Calculated properties

- CaGe6Mn6 (P6/mmm): DFT (r2SCAN) saturation magnetisation μ_0M_s 0.84 T, degree of spin polarisation at the Fermi energy -55 %